r2SCAN+rVV10 run on (1 1 0)-oriented SnGe2 surface [Imma], film thickness: 4.0 Å, termination: H finished: calculated band gap = 3.15 eV
HSE06 run on Si [P2221], neutral hydrogen interstitial (H_i), 72-atom host supercell finished: calculated widest gap near the Fermi level = 0.648 eV, calculated gap between filled and empty levels = 0.648 eV, net spin moment of the cell = 1 μB, largest spin moment on one atom = 0.164 μB; vs measured: undoped Si (diamond structure, Fd-3m): band gap 1.12 eV
HSE06 run on ScGe2 [Cmcm] finished: density of states within about 0.2 eV of the Fermi level = 0.305 states/eV per atom
MACE-MPA-0 (machine-learned potential) run on Fe3AlGe [R-3m] finished: bulk modulus = 112 GPa
LDA run on ordered KTa0.75Nb0.25O3 [Im-3m], neutral oxygen-site vacancy (V_O) (next to 2 Ta), 40-atom cell, chemical potentials of the pure elements (remark: doubtful: it includes the strain energy of another functional's geometry) finished: formation energy = 6.26 eV
r2SCAN run on Sr2Ni3Pd3Sn [P1] finished: mean distance from Ni to its 9 nearest neighbours = 2.768 Å
BEEF-vdW run on In6NPAs4 [C2], neutral In vacancy (site 2 of 3), 36-atom cell, from the pure elements (remark: doubtful: it includes the strain energy of another functional's geometry) finished: formation energy = 2.62 eV
HSE06 run on ZrIrGa2 [Cmcm] (remark: doubtful: it includes the strain energy of another functional's geometry) finished: formation energy = -0.83 eV per atom
TASK run on NpAl2 [Fd-3m], neutral neptunium-site vacancy (V_Np), 24-atom host supercell (remark: doubtful: the cells may be in different spin or electronic states, so their differences needn't come from the stated change) finished: density of states within about 0.4 eV of the Fermi level = 0.890 states/eV per atom, spin polarisation near the Fermi level = 59.76 %, net spin moment of the cell = 31.76 μB, largest spin moment on one atom = 4.190 μB
BEEF-vdW run on (11-20)-oriented MgPt2Zn2Ga2 surface [R-3m], thickness t = 10.8 Å (remark: doubtful: it includes the strain energy of another functional's geometry) finished: surface energy = 0.97 J/m²
PBEsol run on Zr3Ge2SiN8 [Imm2], niobium substitutional on zirconium (Nb_Zr) (6-fold site), substituted fraction x = 1/6 finished: substitution energy = 1.37 eV
r2SCAN run on (11-20)-oriented Ru5Ni2 surface [R-3m], thickness t = 6.6 Å finished: density of states within about 0.2 eV of the Fermi level = 1.366 states/eV per atom
PBEsol run on Y8IrZn2 [P-1], neutral iridium self-interstitial (Ir_i), 33-atom cell, chemical potentials of the pure elements finished: formation energy = -1.13 eV
LDA run on AgNi5Te8 [I-4m2], neutral silver-on-nickel antisite defect (Ag_Ni) (4-fold site), 28-atom cell, chemical potentials of the pure elements finished: formation energy = 0.16 eV
HSE06 run on beta-Nb2C [P-31m], Rh substituting for Nb, 1 in 18 finished: substitution energy = 1.03 eV
HSEsol run on (0 1 0)-oriented La6NO5 surface [C2/m], thickness t = 5.4 Å (remark: doubtful: it includes the strain energy of another functional's geometry) finished: surface energy = 1.42 J/m²
r2SCAN run on (10-10)-oriented MgCuSb surface [P63mc], thickness t = 7.5 Å finished: calculated band gap = 0.00 eV
r2SCAN run on (1 1 0)-oriented LaYGa2 surface [P4/mmm], thickness t = 15.3 Å finished: surface energy = 1.00 J/m²
HSE06 run on Mg5Pt2 [P-1], neutral Mg vacancy (next to 8 Mg and 4 Pt), 28-atom cell, Pt-rich (remark: doubtful: it includes the strain energy of another functional's geometry) finished: formation energy = 0.57 eV
EAM (force field) run on Ti3Co2Au3 [P-62m] finished: elastic constant C44 = 44.52 GPa, Poisson's ratio (Hill average) = 0.378, longitudinal speed of sound in a polycrystal = 4.010 km/s, transverse speed of sound in a polycrystal = 1.778 km/s, elastic Debye temperature = 235.9 K
N12 run on (1 1 0)-oriented Cu4As surface [I4/m], thickness t = 4.1 Å finished: surface energy = 1.64 J/m²
r2SCAN+D3(BJ)-ATM run on ZrPd14In [P4/mmm], neutral Zr-on-Pd antisite (site 2 of 5), 32-atom cell finished: density of states within about 0.4 eV of the Fermi level = 0.797 states/eV per atom
WC run on (1 0 0)-oriented ZrTiSi surface [P4/nmm], thickness t = 7.5 Å (remark: doubtful: it includes the strain energy of another functional's geometry) finished: surface energy = 2.45 J/m²
LAK run on Cs2PdH4 [P42/mnm], neutral H vacancy (site 2 of 2), 28-atom cell, from the pure elements (remark: doubtful: it includes the strain energy of another functional's geometry) finished: formation energy = 0.99 eV
PBEsol run on VRh2Ga [P4/mmm], gold substitutional on rhodium (Au_Rh), substituted fraction x = 1/16 finished: substitution energy = 0.97 eV
LDA run on Cs4BeAs2 [R-3m] finished: volume = 38.8 Å³ per atom
SOGGA11 run on RbNa2Au3Bi2 [R-3m] finished: formation energy = -0.23 eV per atom
r2SCAN run on Cu2SiTe3 [Cc], antimony substitutional on tellurium (Sb_Te) (site 3 of 3), substituted fraction x = 1/18 finished: calculated widest gap near the Fermi level = 0.307 eV, calculated gap between filled and empty levels = 0.000 eV
r2SCAN+D3(BJ)-ATM run on Ag4TeO4S [P213], Sn substituting for S, 1 in 4 finished: substitution energy = 4.04 eV
HISS+SOC run on (1 0 0)-oriented Bi2O2Se surface [C2/c], thickness t = 8.3 Å finished: electron affinity = 2.84 eV
optPBE-vdW run on HfIr6Si4 [P-6m2], neutral Si vacancy (6-fold site), 33-atom cell finished: density of states within about 0.4 eV of the Fermi level = 0.391 states/eV per atom
r2SCAN run on Ba3Ag2Au2In2 [Cm] finished: formation energy = -0.54 eV per atom